DFT results

rev-vdW-DF2//r2SCAN+rVV10 run on fluorinated α-phase Al2O3(0001) with 10.2 F per square nanometre, reaction Al* + 3 F* + 2 HI(g) → Al vacancy + AlFI2(g) + 2 HF(g) at a top Al atom (originally bonded to 3 F and 3 O), restructured surface, 1.37 nm² supercell (remark: r2SCAN+rVV10 missed its lab check on which materials etch; the starting site has a lower form; the surface has many rebuilt forms, and lower ones may exist) finished: overall reaction energy per atom removed = 4.71 eV
r2SCAN+rVV10 run on atomic H adsorbed on bare Cu2O(111), coverage 0.81 per nm² (remark: not checked against measurements; distant slab atoms move, so it may depend on the cell's size; the surface is metastable, as it has a lower form) finished: adsorption energy, defined as E(adsorbate/surface) − E(surface) − E(free adsorbate) = -2.38 eV, E(adsorbate/surface) − E(surface) − ½E(H2) = -0.04 eV
ωB97M-V//r2SCAN+rVV10 run on atomic Cl adsorbed on bare β-Si3N4(0001), coverage 0.67 per nm² (remark: not checked against measurements; the surface is metastable, as it has a lower form) finished: adsorption energy, defined as E(adsorbate/surface) − E(surface) − E(free adsorbate) = -2.92 eV, E(adsorbate/surface) − E(surface) − ½E(Cl2) = -1.67 eV
hybrid DFT (HSE06) run on Si, vacancy–tin defect pair (Vac_Si–Sn_Si), charge -1, spin 1/2, about C2h symmetry, nucleus: Si with 4 Si at 2.35 to 2.36 Å, 3.89 Å from the atom with the most spin, mean of 4 alike (remark: sensitive to the k-mesh) finished: spin density integrated over the atom's Voronoi cell = 0.016 electrons, integrated s spin density inside the atomic PAW sphere = 0.001 electrons, PAW-sphere p spin population of the atom = 0.006 electrons
RPBE + transition-state theory with r2SCAN vibrations run on CoSi2 [Fm-3m], Co-rich by 0.2 at.% (remark: the same calculation in r2SCAN missed its lab check on diffusion in compounds; a lower path may exist) finished: local Arrhenius slope at 300 °C, as an activation energy, of the net-transport (not tracer) diffusivity of Si = 3.38 eV
DD-PBE0 on HSE06 geometries run on InGaZnO4 [P2/m], vacancy–tungsten defect pair (Vac_In–W_In), Ga and Zn ordered in rows, charge +1, spin 1/2, on the In site with 6 O at a mean 2.19 Å and the In site with 6 O at a mean 2.19 Å, about C1 symmetry, nucleus: W with 6 O at 1.80 to 2.17 Å, part of the defect, 5.23 Å from the atom with the most spin (remark: transition-metal guests' couplings missed their lab check; the isotropic part lacks core polarization) finished: ¹⁸³W anisotropic HFCC (A∥ − A_iso)/2 = 0.03 MHz
r2SCAN+rVV10 run on hydrogenated amorphous silicon carbonitride (SiCN:H) with 39% H (modelled as Si36N22C28H54), reaction Si-CH3 + H2O → Si-OH + CH4 of one molecule with one Si-CH3 bond, at the bond with the lowest transition state found (remark: barely checked against measurements; the glass is a bond-switching model; probably about 0.2 eV too low, to judge by coupled cluster on molecules) finished: activation energy relative to the molecule's lowest-energy state next to the bond = 1.91 eV
r2SCAN+rVV10//rev-vdW-DF2 run on reaction Ru(hfac)* + O* → Ru(CF3C(O)CC(CF3)O)* + OH* on Ru(0001), hfac: hexafluoroacetylacetonate (remark: this method puts whole depositions too far uphill) finished: ΔE of reaction with adsorbates at infinite separation = 0.63 eV
PBE0-D3(BJ) run on gas-phase reaction ZrCl3(OtBu) → ZrCl2(OtBu) + Cl finished: d_reactant(Zr-Cl), leaving ligand = 2.347 Å, total Wiberg-Mayer bond index to the leaving ligand = 0.97, relaxed bond force constant k_relaxed for the bond that dissociates = 227 N/m, net charge on the dissociating ligand in the undissociated reactant from Bader analysis = -0.64 e, vertical electronic dissociation energy (unrelaxed fragments) = 516 kJ mol⁻¹
r2SCAN+rVV10 run on W(110) with 8.0 F per nm² on its terrace, etch step *WF3 + *F → WF4(g) (the W is an adatom, and takes F from the terrace), 1.13 nm² cell (remark: not checked against measurements; a higher saddle may lie on the way) finished: E_act = 1.00 eV, reverse activation energy from the adsorbed products = 0.85 eV
B2GP-PLYP-D3(BJ)//ωB97X-D3(BJ) run on gaseous W(NO)⁻, triplet, anion of: nitrosyltungsten (remark: the singlet is spin-contaminated, so the true gap is probably about twice this; a ground state's spin is unsure) finished: E(singlet) − E(triplet) = -0.29 eV
rev-vdW-DF2 run on reaction Rh(CH2CHCH2)3(g) + 3/4 CH3OH(g) → Rh(s) + 3 CH3CHCH2(g) + 3/4 CO(g) (remark: this method missed its lab check, putting depositions too far uphill) finished: ΔE_elec of reaction = -0.76 eV, free energy change of the reaction at 200 °C, 1 bar of each gas = -2.62 eV, free energy change of the reaction at 300 °C, 1 bar of each gas = -2.99 eV, free energy change of the reaction at 400 °C, 1 bar of each gas = -3.34 eV
r2SCAN with semicore states run on amorphous In-Ga-Zn-O (In:Ga:Zn = 2:1:1), In atom (bonded to 6 O at 2.12 to 2.31 Å), defect-free, melt-quenched sample 6 (remark: such values missed their lab check, which had only other elements; a learned potential made the glass) finished: ¹¹⁵In C_Q = 221 MHz
rev-vdW-DF2 run on adsorbed WF6 + adsorbed Si → adsorbed WF5 + adsorbed SiF on Si-terminated tetragonal WSi2(112) (remark: this method puts whole depositions too far uphill; the surface itself rearranges) finished: ΔE of reaction with adsorbates at infinite separation = -0.63 eV
ωB97X-D3(BJ) run on gaseous VF⁻, quartet, anion of: vanadium monofluoride finished: V–F interatomic distance = 1.844 Å
HSE06 on r2SCAN+rVV10 geometries run on Ti_Al substitutional defect at the 180° DW on (21-30) in wz-AlN, IDB* wall with one kink per 2.5 unit cells, moving by kink propagation, q = +1, wall area per defect 82 Å² (remark: not checked against measurements; uncorrected for its images' field, which can attract the wall) finished: defect–domain-wall binding energy (positive = attractive) = 0.084 eV, absolute value of the defect energy difference between the two domains = 0.001 eV
ωB97M-V/SMD//B3LYP-D4 run on aqueous Si(OSiH3)2(OCH3)-OSiH3 + F⁻ reaction (Si–O cleavage, SiO2 cluster model), 1 M etchant, 3 more waters treated explicitly, associative channel (remark: this method missed its lab check; in ωB97M-V/SMD it lies below a neighboring minimum, so is no barrier from that side) finished: ΔG_TS1 relative to the sum of the isolated reactants (Si–F bond making, T = 25 °C) = 36.5 kJ mol⁻¹
rev-vdW-DF2 run on reaction TiCpCl3* + H* → TiCpCl2* + HCl* on Si-terminated C54-TiSi2(111) (remark: this method puts whole depositions too far uphill) finished: ΔE of reaction with adsorbates at infinite separation = 0.76 eV
RPBE//r2SCAN+rVV10 run on GaN(10-10), with one NH2 on each top Ga and one H on each top N, reaction NH2* + H2S → SH* + NH3 (surface group's replacement), 0.99 nm² cell (remark: not checked against measurements; a higher saddle may lie on the way; the saddle covers only a later part of the step) finished: ΔE‡ (from the start of the path) = 1.15 eV, apparent barrier referenced to separated reactants = 1.06 eV, reverse activation energy from the adsorbed products = 1.38 eV
DFT (r2SCAN) run on amorphous oxide of Ga and Zn in the atomic ratio 1:5, Zn atom (bonded to 3 O; 3.90 Å from the defect) at an O vacancy (charge +2; the missing O was bonded to 4 Zn; nearest metals Zn at 2.3 Å, Zn at 2.7 Å, Zn at 2.8 Å, Zn at 3.4 Å and Zn at 3.7 Å) (remark: such values missed their lab check; a learned potential made the glass) finished: ⁶⁷Zn C_Q = 53.6 MHz, EFG tensor asymmetry = 0.35
HSE06 ΔSCF on r2SCAN+rVV10 geometries run on H/Si0.5Ge0.5(100)-(2×1) with two H per dimer, one on each atom, C atom (in C5H3F6O2; bonded to H and 2 C) of reacted hexafluoroacetylacetone (enol) (turned into C5H3F6O2 (with H from the slab, on Si)), adsorbate coverage of 0.82 per nm² (remark: its lab check passed, but had no case like this; one random arrangement of the alloy; other products may be lower) finished: C 1s core-electron binding energy (CEBE) from the adsorbate-free substrate's vacuum level on a scale anchored to one measured line = 289.54 eV
PBE0-D3(BJ)/SMD//B3LYP-D4 run on the aqueous cleavage of the Sn-O bond of Sn(OH)3-OSn(OH)2CH3 (a cluster model of a tin-oxo resist) by acid hydrolysis with H3O⁺, 3 further explicit waters, etchant at 1 mol/L, hydrolysis (remark: this method missed its lab check; the metal has fewer neighbors than in many solids, so may react far more easily than its film; the metal may hold too few waters; ωB97M-V's barriers on metals are below measured ones; forms with a further bridge, which can be much lower, were left out) finished: largest free energy barrier at 25 °C measured from the reactants or any preceding minimum = 49.7 kJ mol⁻¹, log10 of the per-bond transition state theory rate in s⁻¹ at 25 °C in 1 M etchant = 4.1
r2SCAN-D4//ωB97X-D3(BJ) run on gas-phase reaction HCl + Si(OCH3)(OSiH3)3 → CH3OH + SiCl(OSiH3)3, second reactant: a molecular model of a methoxy group; surface modeled: silica (remark: not checked against measurements) finished: enthalpy of reaction at 298 K = 18.4 kJ mol⁻¹
DFT (r2SCAN) run on O vacancy with added F near the interface of SiO2 on the polar faces of 4H-SiC, in a-SiO2 0.9 Å from interface 1, the Si-face 4H-SiC(0001)/a-SiO2 interface (remark: one site in one model; the same calculation in HSE06 missed its lab check) finished: ε(+1/0) − E_VBM, 4H-SiC = 2.33 eV
ωB97M-V//ωB97X-D3(BJ) run on In(SiH3)(g) + e⁻ → In(g) + SiH3⁻(g) (remark: not checked against measurements) finished: E_th (thermochemical, 0 K) = 0.62 eV
optB88-vdW//r2SCAN+rVV10 run on a-HfO2 (6.7 OH/nm²), bis(cyclopentadienyl)dimethylhafnium adsorbed on a full inhibitor layer of (dimethylamino)trimethylsilane (bound by SiMe3(NMe2) + H* → SiC3H9* + C2H7N; 2.5 per nm²), less one molecule per cell,, slab cell with a surface area of 1.19 nm² (remark: not checked against measurements; one patch of a glass that a learned potential made) finished: molecular adsorption energy (negative if bound) = -1.28 eV
r2SCAN+rVV10 run on a 5-layer stack of MoS2 in AbA CaC BcB CbC BcB stacking, sites lettered from the bottom, anions in capitals (remark: not checked against measurements) finished: ΔV (electrostatic potential averaged over atomic sites, layer 2 − layer 1, counted from the bottom) = 62.9 mV, interlayer electron transfer from layer 1 up to layer 2 = -1.80 ×10¹² cm⁻², ΔV (electrostatic potential averaged over atomic sites, layer 3 − layer 2, counted from the bottom) = 55.8 mV, interlayer electron transfer from layer 2 up to layer 3 = -1.77 ×10¹² cm⁻², ΔV (electrostatic potential averaged over atomic sites, layer 4 − layer 3, counted from the bottom) = -0.5 mV, interlayer electron transfer from layer 3 up to layer 4 = 0.03 ×10¹² cm⁻²
optB88-vdW//r2SCAN+rVV10 run on pristine Cu(111), tricarbonyl(trimethylenemethane)ruthenium adsorbed on a full inhibitor layer of ethanol (bound by EtOH → C2H5O* + ½ H2; 4.7 per nm²), slab cell with a surface area of 1.48 nm² (remark: not checked against measurements) finished: molecular adsorption energy (negative if bound) = -0.49 eV
rev-vdW-DF2//r2SCAN+rVV10 run on NiAl(110) with 1.1 Cl per nm² on its terrace, etch step *Ni + *Cl → NiCl(g) (the Ni is an adatom, and takes Cl from the terrace), 0.92 nm² cell (remark: not checked against measurements; the open-shell product is less sure) finished: desorption energy (E_des) of the gas-phase product = 3.64 eV
rev-vdW-DF2 with HSE06 band edges run on ZrO2 [Pca21], P on Zr's site, with the pure elements as reservoirs (remark: not checked against measurements) finished: formation energy with the Fermi level at midgap = 6.54 eV, energetically most favorable charge state, Fermi level halfway between VBM and CBM = 1 e
DD-RSH-CAM run on zircon-type ZrSiO4, zirconium-site titanium (remark: less sure for a partly filled d or f shell; this method missed its lab check) finished: (0/-) defect level above the top of the valence band = 4.06 eV, (0/-) defect level below the bottom of the conduction band = 3.92 eV
hybrid DFT (HSE06) run on wurtzite Al0.75Sc0.25N doped with Hf (12.5% of cation sites), charge-compensated by cation vacancies (4.17% of cation sites), zero pressure, one Al28Sc12Hf6N48 SQS finished: static relative permittivity ε_r normal to c at constant strain = 9.71, ε_zz (static, z ∥ c) at constant strain = 17.03